Calculated properties

According to HSE06+D3, neutral interstitial Mg in Sn2CdMg3O6 (Pm, No. 6) (24 atoms/cell) has a largest shift of a host atom of 1.149 Å. At the r²SCAN level, neutral interstitial H in TiIn3Y3S8 (R-3m, No. 166) (30 atoms/cell) shows a largest shift of a host atom of 0.382 Å. At the r²SCAN level, neutral interstitial H in SrAsH (R3m, No. 160) (36 atoms/cell) shows a largest shift of a host atom of 0.238 Å. According to r²SCAN, a neutral O vacancy in double perovskite CdBa2TeO6 (30 atoms/cell) has a largest shift of a host atom of 0.139 Å. According to HSE, a neutral Cl interstitial in Na2PbMnCl6 (R3) (30-atom cell) has a largest shift of a host atom of 1.298 Å. According to r²SCAN, a neutral C vacancy (4-fold site) in SnSi5C2Ge4 (P3m1, No. 156) (36 atoms/cell) has a largest shift of a host atom of 1.246 Å. According to r²SCAN, neutral interstitial H in Zn2Cd4Se5Te (Cm, No. 8) (36 atoms/cell) has a largest shift of a host atom of 0.451 Å. At the r²SCAN level, a neutral C interstitial in CaRu2P2 (I4/mmm) (25-atom cell) shows a largest shift of a host atom of 0.335 Å. At the r²SCAN level, neutral interstitial Pd in Tl2PdNaF6 (I4/mmm, No. 139) (30 atoms/cell) shows a largest shift of a host atom of 1.364 Å. At the r²SCAN level, a neutral N interstitial in SrHf3N4 (P63/mmc) (48-atom cell) shows a largest shift of a host atom of 0.786 Å. At the GGA-PBEsol level, neutral interstitial H in PaCs2F7 (C2/c, No. 15) (40 atoms/cell) shows a largest shift of a host atom of 0.242 Å. According to r²SCAN, neutral interstitial N in VTaN (P3m1, No. 156) (27 atoms/cell) has a largest shift of a host atom of 0.217 Å. According to r2SCAN+D3(BJ), neutral interstitial H in PH4Br (P4/nmm, No. 129) (48 atoms/cell) has a largest shift of a host atom of 0.224 Å. According to r²SCAN, a neutral Y vacancy in TlYNa2Br6 (R3, No. 146) (40 atoms/cell) has a largest shift of a host atom of 1.245 Å. According to r²SCAN, neutral interstitial Y in Zn4YCa (Immm, No. 71) (24 atoms/cell) has a largest shift of a host atom of 0.695 Å. According to r²SCAN, neutral interstitial B in GaSc2YN (P4/mmm, No. 123) (30 atoms/cell) has a largest shift of a host atom of 0.920 Å.